First-principles data

formula & case & theory & remark & C_Q (e²qQ/h) of ¹⁷O [MHz] \\
\hline
amorphous Ga2O3 & O atom (bonded to 3 Ga at 1.86 to 1.90 Å) (the 4th highest in coupling of 4 such), defect-free, quenched sample 7 & r2SCAN with semicore states & such values missed their lab check; a learned potential made the glass & 5.38 \\
amorphous In-Ga-Zn oxide (In:Ga:Zn = 2:3:1) & O atom (bonded to 2 In, 1 Ga and 1 Zn at 1.98 to 2.21 Å), defect-free, quenched sample 8 & r2SCAN with semicore states & such values missed their lab check; a learned potential made the glass & -2.69 \\
amorphous-phase In$_{2}$O$_{3}$ & O atom (bonded to 4 In; 3.54 Å from the defect) at an O vacancy (charge 0; the missing O was bonded to 3 In; nearest metals In at 1.8 Å, In at 2.0 Å, In at 2.6 Å, In at 3.5 Å and In at 3.8 Å) & LAK on r2SCAN geometries & such values missed their lab check; a learned potential made the glass; the structure isn't a minimum in HSE06 & 2.34 \\
amorphous indium-zinc oxide (5:1 In:Zn) & O atom (bonded to 3 In and 1 Zn; 2.69 Å from the defect) at interstitial H (charge -1; as H on metal; nearest metals In at 1.9 Å, In at 2.0 Å, Zn at 2.7 Å, In at 3.2 Å and In at 3.4 Å) & HSE06 on r2SCAN geometries & such values missed their lab check; a learned potential made the glass; usually not the lowest form at this charge; the sign means little, as η is near 1 & -1.91 \\
amorphous indium gallium zinc oxide with an atomic ratio of In:Ga:Zn = 1:4:1 & O atom (bonded to 1 In and 2 Ga at 1.84 to 2.13 Å), pristine, quenched model 6 & r2SCAN with semicore states & such values missed their lab check; a learned potential made the glass & 5.64 \\
amorphous In-Zn oxide (In:Zn = 2:1) & O atom (bonded to 3 In and 1 Zn; 3.27 Å from the defect) at interstitial H (charge -1; as a hydroxyl; nearest metals Zn at 2.5 Å, Zn at 2.6 Å, In at 2.7 Å, In at 2.8 Å and In at 2.9 Å) & LAK on r2SCAN geometries & such values missed their lab check; a learned potential made the glass; metals trap two of the electrons, and in HSE06 such forms are almost never as stable as charge +1; includes a lasting rearrangement of the glass; the sign means little, as η is near 1 & -1.57 \\
amorphous indium-zinc oxide (1:2 In:Zn) & O atom (bonded to 2 In and 1 Zn; 3.36 Å from the defect) at an O vacancy holding two H (charge 0; as two H on metals; the missing O was bonded to 1 In and 3 Zn; nearest metals Zn at 1.8 Å, In at 1.8 Å, Zn at 2.2 Å, Zn at 2.7 Å and In at 3.2 Å) & HSE06 on r2SCAN geometries & such values missed their lab check; a learned potential made the glass & 5.17 \\
amorphous indium gallium zinc oxide with an atomic ratio of In:Ga:Zn = 2:1:3 & O atom (bonded to 1 In and 2 Zn at 1.94 to 2.06 Å), pristine, quenched model 4 & r2SCAN with semicore states & such values missed their lab check; a learned potential made the glass & -3.48 \\